compound, system, theory, remark, "segregation energy L6 → L2 (3-fold), negative = favourable [eV]", segregation energy to the 4th atomic layer from the 6th (negative = energetically favored) [eV]
clean GaAs(111)A-2×2, "neutral Se atom on As's site, 1.66 nm² cell", RPBE//r2SCAN+rVV10, r2SCAN+rVV10 missed its lab check; may include the trapping of the dopant's carrier, -0.46, -0.10